Within DFT (PBEsol), PdAu₅Ni₄ (space group Cmmm) is found to have a density of states within about 0.2 eV of the Fermi level of 1.110 states/eV per atom, a spin polarisation near the Fermi level of -64.07 %, a shear modulus (Hill average) of 48.14 GPa, a Young's modulus (Hill average) of 133.2 GPa, a largest spin moment on one atom of 0.483 μB and a Poisson's ratio (Hill average) of 0.384.

Within DFT-LDA, PdCoNiAuIn6 (space group Pm) (-3% biaxial strain in the (001) plane) is found to have a density of states within about 0.2 eV of the Fermi level of 0.374 states/eV per atom.

Within DFT (r2SCAN), YMnRuGe₂ (space group I-4m2) is found to have a density of states within about 0.2 eV of the Fermi level of 0.323 states/eV per atom, a spin polarisation near the Fermi level of 16.15 % and a largest spin moment on one atom of 3.254 μB.

Within r²SCAN+SOC, Hf₃Ga₂ (space group P4/mbm) is found to have a density of states within about 0.2 eV of the Fermi level of 0.994 states/eV per atom.

Fr₂CuCl₅ (space group P4/mmm) was studied in DFT (r2SCAN), where its density of states within about 0.2 eV of the Fermi level equals 0.363 states/eV per atom and its spin polarisation near the Fermi level equals 61.42 %.

ZnO2 (space group I41/amd) was studied in DFT (PBEsol), where its density of states within about 0.2 eV of the Fermi level equals 1.075 states/eV per atom and its energy relative to the Pa-3 structure equals 564.1 meV/atom.

Sr₂Co₃Ag₄ (space group Fmmm) was studied in MS-B86bl (remark: not the ground state), where its density of states within about 0.2 eV of the Fermi level equals 0.442 states/eV per atom, its spin polarisation near the Fermi level equals -25.95 % and its largest spin moment on one atom equals 1.690 μB.

AgCuAuSn (space group Pmmm) was studied in r²SCAN+rVV10, where its density of states within about 0.2 eV of the Fermi level equals 0.283 states/eV per atom.

Within MN15-L, ZrTa2Fe3 (space group P4/mmm) (-1.2% biaxial strain in the (001) plane) (remark: doubtful) is found to have a density of states within about 0.2 eV of the Fermi level of 0.748 states/eV per atom, a spin polarisation near the Fermi level of -31.50 % and a largest spin moment on one atom of 2.295 μB.

Within TM, ScAuGa (space group Imm2) is found to have a density of states within about 0.2 eV of the Fermi level of 0.407 states/eV per atom.

HfMoTa₂Si₄ (space group Pmmm) was studied in DFT (r2SCAN), where its density of states within about 0.2 eV of the Fermi level equals 0.444 states/eV per atom.

VTi₅Al₂ (space group R-3m) was studied in BEEF-vdW, where its density of states within about 0.2 eV of the Fermi level equals 1.137 states/eV per atom, its spin polarisation near the Fermi level equals -21.87 % and its largest spin moment on one atom equals 1.066 μB.

infinite-layer nickelate GdNiO₂ (pressure: 12 GPa) was studied in TASK, where its density of states within about 0.2 eV of the Fermi level equals 0.150 states/eV per atom, its spin polarisation near the Fermi level equals 21.89 % and its largest spin moment on one atom equals 6.763 μB.

Within DFT (r2SCAN), MoIrNi (space group P2₁/m) (-1.5% (001) biaxial strain, out-of-plane dimension fixed) is found to have a density of states within about 0.2 eV of the Fermi level of 0.702 states/eV per atom and a mean in-plane stress, positive in tension of -10.47 GPa.

Ir2Cu3Al3 (space group P3m1) (+0.5% biaxial strain in the (0001) plane) was studied in DFT-LDA, where its density of states within about 0.2 eV of the Fermi level equals 0.318 states/eV per atom.

Mo₅Ir₃Ni₂ (space group Cm) (pressure: 10 GPa) was studied in DFT (PBEsol), where its density of states within about 0.2 eV of the Fermi level equals 0.860 states/eV per atom.

ditantalum boride (space group I4/mcm) (ε_biax = +4.5% in the (001) plane) was studied in rSCAN, where its density of states within about 0.2 eV of the Fermi level equals 0.499 states/eV per atom.

Within DFT-LDA, HfAg (space group P4/nmm) is found to have a density of states within about 0.2 eV of the Fermi level of 0.537 states/eV per atom and a mean Fermi velocity of 4.966 10⁵ m/s.

Within DFT (r2SCAN), Sc₆CuGa₂ (space group P-62m) (remark: doubtful: the average over energy may be far from the value at the Fermi level itself, and can even change the other way) is found to have a density of states within about 0.2 eV of the Fermi level of 1.366 states/eV per atom.

BaZnAlGa₂ (space group Imm2) was studied in hybrid DFT (HSE06), where its density of states within about 0.2 eV of the Fermi level equals 0.285 states/eV per atom, its shear modulus (Hill average) equals 36.72 GPa, its Young's modulus (Hill average) equals 88.80 GPa, its Poisson's ratio (Hill average) equals 0.209, its longitudinal speed of sound in a polycrystal equals 4.272 km/s and its transverse speed of sound in a polycrystal equals 2.590 km/s.

FeTe (space group P63/mmc) was studied in SCAN, where its density of states within about 0.2 eV of the Fermi level equals 0.870 states/eV per atom, its mean Fermi velocity equals 3.661 10⁵ m/s, its spin polarisation near the Fermi level equals -44.47 % and its largest spin moment on one atom equals 2.708 μB. In experiments on FeTe (P4/nmm), the ordered moment is 2 μB (for Fe, approximate, slightly off-stoichiometric).

HfAlGe (space group Cmcm) (ε_biax = -1.5% in the (001) plane) was studied in DFT (r2SCAN), where its density of states within about 0.2 eV of the Fermi level equals 0.413 states/eV per atom, its energy relative to the unstrained cell equals 4.139 meV/atom and its mean in-plane stress, positive in tension equals -2.337 GPa.

SrPdNiGa₅ (space group Imm2) (shear strain of +4.5% between the [100] and [001] directions) was studied in DFT (PBEsol), where its density of states within about 0.2 eV of the Fermi level equals 0.301 states/eV per atom, its energy relative to the unstrained cell equals 4.364 meV/atom and its shear stress equals 1.785 GPa.

Within vdW-DF2, Pt4AuZn3 (space group I4/mmm) is found to have a density of states within about 0.2 eV of the Fermi level of 0.287 states/eV per atom.